First-principles data

Calculations on an O atom (of a hydroxyl; neighbours Ga at 1.89 Å (which has 5 O), In at 2.22 Å (6 O); H at 0.995 Å; 0.99 Å from the defect) at interstitial H (charge +1; as a hydroxyl; nearest metals Ga at 2.4 Å, Ga at 2.5 Å, In at 2.6 Å, In at 2.9 Å and In at 3.1 Å) in amorphous InGaO_x (In/Ga = 1/2) with HSE06 ΔSCF on r2SCAN geometries (remark: a learned potential made the glass; without the cell's charged background, about 0.2 eV higher per unit of positive charge) yield a core-level O 1s binding-energy shift (relative to its element's mean in the defect-free film) of 0.60 eV. With r2SCAN+SOC, we obtain for Ta5B6 (Cmmm) (r2SCAN cell and atomic positions, with b > c > a) a product ρλ of resistivity and mean free path (constant mean free path, along a) of 12.5 ×10⁻¹⁶ Ω m², a product ρλ of resistivity and mean free path (constant mean free path, along b) of 13.5 ×10⁻¹⁶ Ω m², a product ρλ of resistivity and mean free path (constant mean free path, along c) of 14.5 ×10⁻¹⁶ Ω m² and a product ρλ of resistivity and mean free path (constant mean free path, from the conductivity's mean over directions) of 13.5 ×10⁻¹⁶ Ω m². With r2SCAN+rVV10, we obtain for a Ga atom (bonded to 3 C, and to O of the surface) of intact adsorbed GaMe3 on α-cristobalite SiO2(101) slab with single (Q3) silanols at a coverage of 4.9 nm⁻² (0.61 nm⁻² coverage) a shortest bond length Ga-C of 1.97 Å, a longest bond length Ga-C of 1.98 Å, a bond length Ga-O (to the surface) of 2.26 Å and a height above the adsorbate-free surface's top heavy atom of 1.6 Å. With DFT-LDA, we obtain for the tetragonal polymorph of Hf0.5Zr0.5O2 (P42/nmc) (in-plane lattice fixed to the polar phase's (111) plane at -1% biaxial strain, most stable orientation of this phase, one Hf16Zr16O64 special quasirandom structure) (remark: not checked against measurements) a shortest edge of the pseudocubic cell of 5.003 Å, a middle edge of the pseudocubic cell of 5.005 Å and a longest edge of the pseudocubic cell of 5.111 Å. Calculations on an O atom (bonded to 3 In; 3.47 Å from the defect) at an O vacancy holding one H (charge +1; as H on metal; the missing O was bonded to 2 In and 1 Ga; nearest metals In at 1.8 Å, In at 2.0 Å, Ga at 2.8 Å, In at 3.6 Å and Ga at 3.7 Å) in amorphous InGaO_x (In/Ga = 1/1) with r2SCAN meta-GGA (remark: such values missed their lab check; a learned potential made the glass; includes a lasting rearrangement of the glass) yield a quadrupole coupling C_Q of ¹⁷O of 5.39 MHz and a field-gradient asymmetry η of 0.39. Calculations on the mean line of the regular S atoms inside the monolayer WS2 in a stack of monolayer WS2 capped with amorphous HfO2 with PBEsol on HSE06+D3(BJ) geometries (remark: one small model of the interface) yield a standard deviation over atoms of the initial-state S 2p shift of 0.07 eV. Calculations on an N atom (in C4H12NSi; bonded to 2 C and Si, and to Al of the surface) of reacted SiMe2(NMe2)2 (split into C4H12NSi (on Al and O) and C2H6N (on Al)) on bare α-Al2O3(0001) (coverage 0.73 per nm²) with r2SCAN on r2SCAN+rVV10 geometries (remark: other products may be lower) yield a Bader charge of N (ground state) of -1.58 e, a Bader charge of N (with the core hole, counting its charge) of -1.37 e and an adsorbate's gain of Bader electrons with the core hole (which overstates the charge transfer) of 0.14. With RPBE//r2SCAN+rVV10, we obtain for the etch step (*Si)SiHCl2 → *SiH + SiCl2(g) (SiCl2 leaving) on Si(111) with a single hydrogen atom chemisorbed on each first-layer silicon atom (computational cell spanning 1.15 nm² in the surface plane) (remark: r2SCAN+rVV10 missed its lab check on desorption) a reaction energy (to the separated products) of 1.10 eV and a desorption energy of the gaseous product of -0.25 eV. Calculations on the point defect K_Ge in zinc-blende GeSi (F-43m) with r2SCAN meta-GGA yield a distance from the K atom to its nearest neighbour, Si (charge -1) of 2.78 Å and a displacement of the K atom from the lattice site (charge -1) of 1.40 Å. With LAK ΔSCF on r2SCAN geometries, we obtain for an O atom (of a hydroxyl; neighbours Zn at 1.94 Å (which has 4 O), Zn at 2.13 Å (3 O), In at 2.17 Å (6 O); H at 0.972 Å; 0.97 Å from the defect) at interstitial H (charge -1; as a hydroxyl; nearest metals Zn at 2.4 Å, In at 2.5 Å, Zn at 2.5 Å, Zn at 2.9 Å and Ga at 3.1 Å) in low-density a-InGaZnO4 (ρ = 4.75 g/cm³) (remark: a learned potential made the glass; metals trap two of the electrons, and in HSE06 such forms are almost never as stable as charge +1; without the cell's charged background, about 0.2 eV higher per unit of positive charge) a core-level O 1s binding-energy shift (relative to its element's mean in the defect-free film) of 2.19 eV. Calculations on SiH on Mo(110) (1.12 nm² of surface per periodic cell) with rev-vdW-DF2 yield a mean formation energy per adsorbate (14.3 per nm², against SiH4(g) and H2(g)) of -1.05 eV. Calculations on MoO2Cl2 adsorbed on TiN(100) (clean surface) (cell footprint 1.16 nm²) with r2SCAN+rVV10 (remark: not checked against measurements) yield a molecular adsorption energy (negative if bound) of -4.87 eV.